First-principles data

[DFT (PBEsol)] FrK₂As in Fm3̄m, (110) slab, 11.7 Å film (remark: doubtful): work function = 2.2 eV
[HSE12s+SOC] La₂Ru₂Ga₂C, (100)-oriented film, about 13 Å thick (on the ordered crystal's own axes), with Si for the outermost Ga: work function = 3.7 eV
[DFT (r2SCAN)] MgPdAuZn in F-43m, (110) surface, 11.1 Å film: work function = 4.4 eV
[BLYP] Co3Ag2Cu2 in I4mm, (100) surface, 4.0 Å film: work function = 3.6 eV
[MS-PBEl] Ni₅AsTe₂, As-site P in a sheet, 1 in 4: work function = 4.2 eV
[HSE06+D3(BJ)] ScIn₂Se₄ in R3̄m, isolated sheet, 2 layers: work function = 3.8 eV
[WC] Sr₂Pt₄Si₃ in I4̄m2, (100) slab, 8.3 Å film: work function = 3.4 eV
[DFT (PBEsol)] Fe₃Pt in I4/mmm, (100) slab, 9.1 Å film: work function = 4.7 eV
[r²SCAN+rVV10] Pt₂Ni₃ in I4/mmm, (110) slab, 5.7 Å film: work function = 5.3 eV
[DFT (PBEsol)] Nd2Ni2Al in Immm, (100) surface, 4.1 Å film: work function = 3.1 eV
[DFT (r2SCAN)] TiNi4Al5 in P4/mmm, (110) surface, 6.0 Å film: work function = 4.6 eV
[hybrid DFT (HSE06)] V6Au in R-3, (10-10) surface, 16.1 Å film: work function = 4.3 eV
[DFT-LDA] Co₃Ni₂Si₅ in P4/mmm, (110) slab, 3.9 Å film: work function = 5.3 eV
[PBEsol+SOC] YScSb₂, (001)-oriented film, about 8 Å thick ({110} on the underlying cubic axes), with P for the outermost Sb: work function = 3.5 eV
[r²SCAN+rVV10] TaMnCo₂ in Fm3̄m, (110) slab, 6.2 Å film: work function = 4.8 eV
[hybrid DFT (HSE06)] Pd4Au3 in Immm, (010) surface, 9.9 Å film: work function = 5.2 eV